First-principles data

| crystal | space group | system | theory | remark | CBM effective mass [mₑ] | measured |
|---|---|---|---|---|---|---|
| Li₄ZrS₃O | Cmc2₁, #36 | -0.8% uniaxial strain along [100] | DFT (PBE) | - | 1.80 | - |
| In₃AlO₆ | Cm, #8 | - | DFT (PBEsol) | - | 0.19 | - |
| MgZnTe₂ | Cm, #8 | - | mBJ | - | 0.22 | - |
| SnO | Cmc2₁, #36 | at 2 GPa | rev-vdW-DF2 | - | 0.26 | - |
| WMoO₆ | Pm, #6 | -1.5% biaxial strain in the (001) plane | revPBE | doubtful | 0.67 | - |
| InGa₂B₃N₆ | P3m1, #156 | - | DFT (PBE) | - | 0.45 | - |
| K₃Ta₂NbO₉ | P4/mmm, #123 | - | r2SCAN meta-GGA | - | 0.44 | - |
| In₂SeS | P3m1, #156 | at 4.5 GPa | DFT-LDA | - | 0.09 | - |
| In₄Al₂P₃As₃ | Cm, #8 | - | DFT-LDA | - | 0.07 | - |
| GeSiS₄ | I4̄, #82 | +2% biaxial strain in the (001) plane, other dimensions held | DFT (PBEsol) | - | 0.95 | - |
| Al₄SbAs₃ | P4̄3m, #215 | -3% uniaxial strain along [001] | DFT (PBE) | - | 0.14 | - |
| MgCd₄Se₂Te₃ | I4̄m2, #119 | -1.5% uniaxial strain along [110] | DFT-LDA | - | 0.07 | - |
| Sr₂HfZrO₆ | I4/m, #87 | -0.8% biaxial strain in the (001) plane | r2SCAN meta-GGA | - | 0.68 | - |
| HfGeO4 | P-4m2 | at 4 GPa | r2SCAN meta-GGA | - | 0.28 | - |
| YAlO₃ | R32, #155 | - | DFT (PBEsol) | - | 0.48 | - |
| Zn₅S₃Se₂ | R3m, #160 | - | DFT-LDA | - | 0.14 | - |
| SiO₂ | C2/c, #15 | -0.75% biaxial strain in the (001) plane | PBE+D3 | - | 0.52 | SiO2 (amorphous): electron mass = 0.5 m_e (film, tunnelling effective mass, thermally grown thin oxide, Fowler-Nordheim tunnelling) |
| SnSi₄Ge₅ | I4̄m2, #119 | - | DFT-LDA | doubtful: the gap is so narrow that the bands may be inverted | 0.28 | - |
| Na₃AsSe₄ | P4̄2₁c, #114 | +2.25% biaxial strain in the (001) plane | PBE+D3(BJ) | - | 0.47 | - |
| Al₄PAs₃ | Pm, #6 | - | PBE+D3(BJ) | - | 0.30 | - |
| HfZr₂O₆ | P3̄m1, #164 | - | DFT (PBE) | - | 0.94 | - |
| SrCaZr2O6 | P4/mmm | - | DFT (PBEsol) | - | 0.49 | - |
| CuAu-I GaAlAs₂ | - | +1.5% uniaxial strain along [100] | r²SCAN+D4 | - | 0.16 | - |
| trigonal Li₂ZrF₆ | - | - | r2SCAN meta-GGA | doubtful | 4.61 | - |
| PbSc₂B₂O₇ | R32, #155 | - | DFT (PBE) | doubtful | 1.95 | - |
| Ta₂O₅ | Pmm2, #25 | -3% biaxial strain in the (001) plane | r²SCAN+rVV10 | - | 0.60 | - |
| ScTaO4 | P-1 | - | LAK | - | 1.64 | - |
| goethite (HFeO₂) | - | +2% biaxial strain in the (010) plane | DFT (PBE) | - | 2.40 | - |
| InS | - | sheet, +1% biaxial strain in its plane | DFT-LDA | - | 0.37 | - |
| WMoS₂Se₂ | P3̄m1, #164 | +0.5% uniaxial strain along [1-100] | DFT (PBEsol) | doubtful | 0.68 | - |
| Ga₄PAs₃ | Amm2, #38 | +3% biaxial strain in the (001) plane, other dimensions held | r2SCAN meta-GGA | - | 0.05 | GaP0.25As0.75 (alloy, F-43m): electron mass = 0.15 m_e (5.7e+18 carriers per cm³, 300 K, n-type, reflectivity and Faraday rotation) |
| LiNbS₃ | R3c, #161 | - | DFT (PBE) | - | 0.64 | - |